DFT results

We ran r²SCAN on Gd$_{4}$B$_{3}$C$_{4}$ (space group P2/m) and found that its largest local moment is 6.96 Bohr magnetons, its net magnetization is 2.07 T, its spin polarization ratio at the Fermi energy (absolute value) is 8 % and its energy of the lowest non-ferromagnetic order relative to the ferromagnetic state is 1 meV per magnetic atom. We ran r²SCAN on Ti$_{2}$EuPbO$_{6}$ (space group Cmmm) and found that its largest local moment is 6.62 Bohr magnetons, its net magnetization is 0.00 T, its spin polarization ratio at the Fermi energy (absolute value) is 0.0 % and its energy of the lowest non-ferromagnetic order relative to the ferromagnetic state is -1 meV per magnetic atom. We ran r²SCAN+U on Na4FeO2F3 (space group R-3m) (remark: the magnetic order is undecided) and found that its largest local moment is 4.04 Bohr magnetons and its net magnetization is 0.51 T. We ran PBE on EuGd2Se4 (space group I-42d) and found that its largest local moment is 6.84 Bohr magnetons, its net magnetization is 0.46 T and its energy of the lowest non-ferromagnetic order relative to the ferromagnetic state is -26 meV per magnetic atom.